First-principles data

When W on Zr's site in Pb2ZrTiO6 (space group R3m) is calculated with HSE06, the distance between W and its nearest neighbor O in the +2 charge state is 1.81 Å, the W dopant offset from the lattice site at q = +2 is 0.09 Å, the distance between W and its nearest neighbor O in the +1 charge state is 1.78 Å, the W dopant offset from the lattice site at q = +1 is 0.11 Å, the distance between W and its nearest neighbor O in the 0 charge state is 1.92 Å and the W dopant offset from the lattice site at q = 0 is 0.11 Å. We ran DD-RSH-CAM on interstitial W in Dy2O3 (space group Ia-3) and found that its distance between W and its nearest neighbor O in the +6 charge state is 1.90 Å, its distance between W and its nearest neighbor O in the +5 charge state is 1.88 Å, its distance between W and its nearest neighbor O in the +4 charge state is 1.99 Å, its distance between W and its nearest neighbor O in the +3 charge state is 2.11 Å, its distance between W and its nearest neighbor O in the +2 charge state is 2.15 Å and its distance between W and its nearest neighbor O in the +1 charge state is 2.22 Å. When W on Zr's site in HfZrO4 (space group P-1) (an ordered alloy) is calculated with r2SCAN, the distance between W and its nearest neighbor O in the +2 charge state is 1.87 Å, the W dopant offset from the lattice site at q = +2 is 0.03 Å, the distance between W and its nearest neighbor O in the -1 charge state is 2.04 Å and the W dopant offset from the lattice site at q = -1 is 0.10 Å. When W at the Zn position in rhombohedral ZnInGaO₄ (space group R3m) is calculated with HSE06 (remark: this charge state isn't settled), the distance between W and its nearest neighbor O in the +4 charge state is 1.79 Å, the W dopant offset from the lattice site at q = +4 is 0.02 Å, the distance between W and its nearest neighbor O in the +3 charge state is 1.82 Å, the W dopant offset from the lattice site at q = +3 is 0.11 Å, the distance between W and its nearest neighbor O in the +2 charge state is 1.92 Å and the W dopant offset from the lattice site at q = +2 is 0.15 Å. We ran r2SCAN on an interstitial W atom in o-HfO₂ (space group Pca2₁) and found that its distance between W and its nearest neighbor O in the +6 charge state is 1.84 Å, its distance between W and its nearest neighbor O in the +5 charge state is 1.86 Å, its distance between W and its nearest neighbor O in the +4 charge state is 1.93 Å, its distance between W and its nearest neighbor O in the +3 charge state is 2.02 Å, its distance between W and its nearest neighbor O in the +2 charge state is 2.04 Å and its distance between W and its nearest neighbor O in the +1 charge state is 2.08 Å. We ran DD-RSH-CAM on W on Si's site in Si2ON2 (space group Cmc21) and found that its distance between W and its nearest neighbor O in the -2 charge state is 1.70 Å, its W dopant offset from the lattice site at q = -2 is 0.77 Å, its distance between W and its nearest neighbor O in the -3 charge state is 1.97 Å and its W dopant offset from the lattice site at q = -3 is 0.66 Å. When an interstitial W atom in α-Ga₂O₃ is calculated with r2SCAN, the distance between W and its nearest neighbor O in the +6 charge state is 1.81 Å, the distance between W and its nearest neighbor O in the +5 charge state is 1.83 Å, the distance between W and its nearest neighbor O in the +4 charge state is 1.86 Å, the distance between W and its nearest neighbor O in the +3 charge state is 2.01 Å and the distance between W and its nearest neighbor O in the +2 charge state is 2.10 Å. When an interstitial W atom in orthorhombic ZrO₂ (space group Pca2₁) is calculated with DD-RSH-CAM (remark: this charge state isn't settled), the distance between W and its nearest neighbor O in the +6 charge state is 1.85 Å, the distance between W and its nearest neighbor O in the +5 charge state is 1.85 Å, the distance between W and its nearest neighbor O in the +4 charge state is 1.93 Å, the distance between W and its nearest neighbor O in the +3 charge state is 2.02 Å, the distance between W and its nearest neighbor O in the +2 charge state is 2.04 Å and the distance between W and its nearest neighbor O in the +1 charge state is 2.06 Å.